First-principles data

MgCdHg2Se4 (P3m1) was studied in SOGGA, where its formation energy equals -0.50 eV per atom.

Within DFT (r2SCAN), MnP-type nickel monosilicide (Pnma) (+2.25% shear, axes [001] and [010]) is found to have a mean distance to the nearest neighbour of 2.264 Å, a shortest distance from Ni to its first shell of neighbours of 2.264 Å and a longest distance from Ni to its first shell of neighbours of 2.731 Å.

Within PBEsol+D3(BJ), Ag7Ga2 (P-3m1) is found to have a density of states within about 0.2 eV of the Fermi level of 0.265 states/eV per atom.

Within DFT (r2SCAN), Al6GaP4As3 (R3m) is found to have a volume of 21.5 Å³ per atom.

BaVSSe2 (Amm2) (FM ordering) was studied in DFT (r2SCAN), where its magnetic moment equals 0.20 μB per atom.

Y2Pt3PdAl2 (P3m1) was studied in MACE-MPA-0 (machine-learned potential), where its volume equals 19.2 Å³ per atom.

Y4STe5 (C2/m) was studied in r2SCAN-L (remark: doubtful: it includes the strain energy of another functional's geometry), where its formation energy equals -1.61 eV per atom.

SnSeO (P3_1) (-0.5% isotropic strain within the (0001) plane) was studied in B1WC, where its calculated smallest direct gap equals 2.308 eV.

In5N3Sb2 (R3m) was studied in MACE-MPA-0 (machine-learned potential), where its volume equals 21.8 Å³ per atom.

Cs3AuGe4 (Pmmn) (+2.4% isotropic strain within the (001) plane) was studied in DFT (r2SCAN), where its energy relative to the unstrained cell equals 3.486 meV/atom and its mean in-plane stress, positive in tension equals 0.719 GPa.

BeZn3TeS3 (Imm2) (Cm ordering, 42% unlike pairs) was studied in hybrid DFT (HSE06) (remark: doubtful: it includes the strain energy of another functional's geometry), where its energy relative to the R3m order equals 10.28 meV/atom.

Y2SnTe4 (Cm) was studied in DFT (r2SCAN), where its formation energy equals -1.25 eV per atom.

SnHgS2 (P3m1) was studied in HSE12, where its calculated band gap equals 0.67 eV.

RbLiIrCl6 (P312) was studied in MACE-MPA-0 (machine-learned potential), where its bulk modulus equals 13 GPa.

Within MACE-MPA-0 (machine-learned potential), CrV3C2N2 (P-6m2) (remark: without LO-TO splitting) is found to have a highest zone-center phonon of 573 cm⁻¹.

Within hybrid DFT (HSE06), zinc metasilicate (R3c) is found to have a calculated band gap of 5.79 eV.

CuAl3P2S2 (P-4m2) was studied in DFT (PBEsol), where its hole mass (harmonic mean over directions) equals 0.648 m_e, its shear modulus (Hill average) equals 39.09 GPa, its Young's modulus (Hill average) equals 102.2 GPa, its elastic constant C11 equals 155.5 GPa and its elastic constant C12 equals 42.66 GPa.

Within HLE17, Zn6S5Te (R3) is found to have a calculated smallest direct gap of 2.707 eV.

LaLuMn2Al6 (Fm-3m) was studied in DFT (LDA), where its formation energy equals -0.25 eV per atom.

Within EV93, Ag2Sb2MnSe6 (C2) (C2 order with 44% unlike pairs) is found to have a density of states within about 0.4 eV of the Fermi level of 0.388 states/eV per atom, a spin polarisation near the Fermi level of 40.41 % and a largest spin moment on one atom of 3.916 μB.

D0a MoNi3 (+1.2% isotropic strain within the (010) plane) was studied in DFT (PBEsol), where its density of states within about 0.2 eV of the Fermi level equals 0.742 states/eV per atom, its energy relative to the unstrained cell equals 4.554 meV/atom and its mean in-plane stress, positive in tension equals 5.555 GPa.

CuFeBr2I2 (P1) was studied in r2SCAN+rVV10, where its volume equals 31.2 Å³ per atom.

RhCo3Ni2Al6 (I4/mmm) was studied in MACE-MPA-0 (machine-learned potential), where its elastic constant C44 equals 120.4 GPa, its Poisson's ratio (Hill average) equals 0.289, its longitudinal speed of sound in a polycrystal equals 6.861 km/s, its transverse speed of sound in a polycrystal equals 3.736 km/s and its elastic Debye temperature equals 540.3 K.

Within hybrid DFT (HSE06), NiPdSi (P4/nmm) (remark: doubtful: it includes the strain energy of another functional's geometry) is found to have a formation energy of -0.55 eV per atom.